Simulation summary

rhombohedral Ag1 Ba1 Zn2 (R-3m, No. 166), (11-20)-oriented surface, 6.7 Å thick layer | MS-PBEl | electron work function 2.83 eV